Computed values

* RhSe$_2$ (space group Pnnm): DFT-r2SCAN mean Bader effective charge Q$_B$ of Rh 0.25 e, mean Bader effective charge Q$_B$ of Se -0.13 e
* As$_5$La$_6$Te (space group C2/m): r2SCAN+rVV10 mean Bader effective charge Q$_B$ of La 1.65 e, mean Bader effective charge Q$_B$ of As -1.72 e, mean Bader effective charge Q$_B$ of Te -1.31 e
* B$_3$H$_{12}$Pa (space group Fm$\bar{3}$c): DFT-r2SCAN mean Bader effective charge Q$_B$ of Pa 2.15 e, mean Bader effective charge Q$_B$ of B 1.79 e, mean Bader effective charge Q$_B$ of H -0.63 e
* F$_3$FeK$_2$O$_4$S (space group Pbcn): r2SCAN+U mean Bader effective charge Q$_B$ of K 0.91 e, mean Bader effective charge Q$_B$ of Fe 2.10 e, mean Bader effective charge Q$_B$ of S 4.07 e, mean Bader effective charge Q$_B$ of O -1.42 e, mean Bader effective charge Q$_B$ of F -0.77 e
* IrMnRuTa (space group F$\bar{4}$3m): DFT-r2SCAN mean Bader effective charge Q$_B$ of Ta 1.52 e, mean Bader effective charge Q$_B$ of Mn 0.81 e, mean Bader effective charge Q$_B$ of Ru -0.79 e, mean Bader effective charge Q$_B$ of Ir -1.54 e
* Ca$_2$CuPd$_3$Sn$_4$ (space group P$\bar{4}$m2): DFT-r2SCAN mean Bader effective charge Q$_B$ of Ca 1.45 e, mean Bader effective charge Q$_B$ of Pd -0.98 e, mean Bader effective charge Q$_B$ of Cu -0.31 e, mean Bader effective charge Q$_B$ of Sn 0.09 e
* CuLiO$_4$Pt (space group Imma): r2SCAN+U mean Bader effective charge Q$_B$ of Li 0.91 e, mean Bader effective charge Q$_B$ of Cu 1.23 e, mean Bader effective charge Q$_B$ of Pt 1.73 e, mean Bader effective charge Q$_B$ of O -0.97 e
* GaGe$_2$Rh (space group Cmcm): DFT-r2SCAN mean Bader effective charge Q$_B$ of Rh -0.74 e, mean Bader effective charge Q$_B$ of Ga 0.52 e, mean Bader effective charge Q$_B$ of Ge 0.11 e